Simulation summary

| Formula | Space group | Functional | Average imaginary part of the interband relative permittivity (800–2500 nm) |
|---|---|---|---|
| Rh<sub>5</sub>Ge<sub>2</sub>Si | Pbam | r2SCAN | 37 |
| calcium magnesium germanide (CaMg<sub>2</sub>Ge) | P4/nmm | r2SCAN | 16 |